[r2SCAN] orthorhombic MgSiN2: depth of the hole polaron level = 0.74 eV, energy gain upon hole self-trapping = 0.12 eV
[r2SCAN] NaSmF4 (space group P1): depth of the hole polaron level = 4.60 eV, energy gain upon hole self-trapping = 1.88 eV, hole polaron hopping barrier = 0.391 eV